Simulation summary

SiO₂ on polar 4H-SiC surfaces, O atom (bonded to 2 Si at 1.59 to 1.61 Å with an angle of 153°; 4.7 Å into the amorphous SiO2 from the interface at the Si face (0001) of 4H-SiC) in a stack
functional: HSE06
remark: one small model of the interface
IAO atomic charge of oxygen in the electronic ground state: -0.92 e